Computed values

| formula | space group | system | theory | remark | result |
|---|---|---|---|---|---|
| one adsorbed Ir atom on an Ru(10-10) substrate | - | - | transition-state theory on RPBE with PBEsol's prefactor | the same calculation in r2SCAN+rVV10 missed its lab check on barriers; the slab's magnetism may be an artefact | single-path hopping rate in the second most favorable direction at 25 °C 2.9e-07 s⁻¹; single-path hopping rate in the second most favorable direction at 100 °C 0.0017 s⁻¹; single-path hopping rate in the second most favorable direction at 250 °C 33 s⁻¹; single-path hopping rate in the second most favorable direction at 400 °C 7900 s⁻¹ |
| clean NiAl(110) | - | intact adsorbed CO2, coverage = 1.08/nm2 | r²SCAN on r²SCAN+rVV10 geometries | at best metastable, as a reacted form is lower | adsorbate-modified work function 5.17 eV |
| the reaction Mo(CH2CHCH2)Cp(CO)2* → Mo(CH2CHCH2)Cp(CO)* + CO* on Mo(110) | - | - | harmonic transition-state theory on optB88-vdW//rev-vdW-DF2 | the same calculation in rev-vdW-DF2 missed its lab check on barriers; it probably has a faster way to split | log10 of the forward rate constant in s⁻¹ at 200 °C 9.2; log10 of the forward rate constant in s⁻¹ at 300 °C 9.9; log10 of the forward rate constant in s⁻¹ at 400 °C 10.4; log10(k_rev/s⁻¹) at 300 °C, per site at unit coverages 7.7; base-10 logarithm of the reactive sticking coefficient at 300 °C 0.0 |
| low quartz (SiO2) | - | arsenic substituting for silicon neighboring arsenic substituting for silicon, charge +1, spin 1/2, about C1 symmetry, nucleus: O with 2 As at 1.68 to 2.00 Å, 2.0 Å from the atom with the most spin | r²SCAN on HSE06 geometries | this charge is never the stable one | ¹⁷O CQ -8.09 MHz; Voronoi spin population of the atom 0.257 electrons |
| ZrCuSi | Pnma, orthorhombic | structure optimized with r2SCAN, axes chosen so that c > a > b | r²SCAN + SOC + Boltzmann transport with a constant mean free path | not checked against measurements | transverse Lorentz-force magnetoresistance Δρ/ρ (mean over three axes, B × MFP = 100 T nm) 2.3 %; transverse Lorentz-force magnetoresistance Δρ/ρ (mean over three axes, B × MFP = 1000 T nm) 52 %; ordinary (orbital) longitudinal magnetoresistance averaged over three axes at a field–mean-free-path product of 100 T nm 0.96 %; ordinary (orbital) longitudinal magnetoresistance averaged over three axes at a field–mean-free-path product of 1000 T nm 21 % |
| *CH3OH → *CH3O + *H on CO*-precovered Rh(111), 9.9 CO* nm⁻² | - | supercell area of 1.01 nm² | optB88-vdW//rev-vdW-DF2 | the same calculation in rev-vdW-DF2 missed its lab check on clean surfaces' barriers; the barrier may be too high, as the path starts above the reactants' lowest state | activation energy (Ea) relative to the adsorbed reactant state 1.35 eV; Ea,rev (from separately adsorbed products) 0.93 eV; Ea,app (from the gas-phase reactant) 0.57 eV; coverage-induced shift of the transition-state energy from its clean-surface value, both relative to the gas phase 0.42 eV |
| non-crystalline SiBCN with 8 atom % H (represented by Si28B24N54C8H10) | - | reaction Si-C + NH3 → Si-NH2 + H-C of one molecule with one Si-C bond, at one 1.77 Å bond picked for a low transition state and for a low product, with the attacked Si bonded to 2 N and 1 C, and the leaving C to 1 B and 2 Si at angles of 110° and 117° to the bond, before the molecule comes | r²SCAN+rVV10 | the glass is a bond-switching model | net atomic charge on the attacked Si (Bader) 2.78 e; net atomic charge of the leaving C from Bader analysis -2.62 e |
| beta-SiC | - | boron in an interstitial position, defect charge +3, carrier-phonon scattering not included | r²SCAN + T-matrix and Boltzmann transport | this method missed its lab check on dopants that give free carriers; the defect's scattering is probably a little low; may not be converged in the phonon mesh | defect concentration for a 10% reduction in lattice thermal conductivity at 300 K 1.3e+19 per cm³; defect concentration for a 50% reduction in lattice thermal conductivity at 300 K 4.3e+20 per cm³ |
| surface reaction NH2* + O* → NH* + OH* on the Al-terminated Al3Ti(110) surface | - | - | harmonic transition-state theory on rev-vdW-DF2 | this method missed its lab check on barriers | lg(kf/s⁻¹) at 200 °C, site-normalised, unit coverages 5.5; lg(kf/s⁻¹) at 300 °C, site-normalised, unit coverages 6.7; lg(kf/s⁻¹) at 400 °C, site-normalised, unit coverages 7.6; log10(k_rev/s⁻¹) at 300 °C, per site at unit coverages 11.1 |
| beta-Si3N4 | - | niobium substituting for silicon, total magnetic moment 1 μB for q = 0 and 2 μB for q = -1 | HSE06 | - | (0/-1) charge transition level above the VBM 3.90 eV; (0/-1) charge transition level below the CBM 1.87 eV |
| hydroxylated α-Al2O3(0001) surface (15.3 bridging OH nm⁻²) | - | reaction O-H* + O-Co(C5H5)* → (O)2Co* + CpH (later ligand exchange; following O-H* + CoCp2 → O-Co(C5H5)* + CpH; the grafted Co is bonded to one O and two OH of the surface), 1.37 nm² supercell | RPBE//r²SCAN+rVV10 | not checked against measurements; the reference surface isn't in its lowest form; the surface rearranged as it relaxed | desorption energy of the volatile product 0.87 eV |
| Al2Ti | Cmmm | interstitial O, with the a axis shorter than b | r²SCAN + defect scattering theory | not checked against measurements | direction-averaged residual resistivity per atomic percent in the dilute limit 18.4 μΩ cm per at.%; specific residual resistivity along the a axis (dilute limit) 16.8 μΩ cm per at.%; Δρ0,b/c in the dilute limit 18.4 μΩ cm per at.%; specific residual resistivity along the c axis (dilute limit) 20.1 μΩ cm per at.% |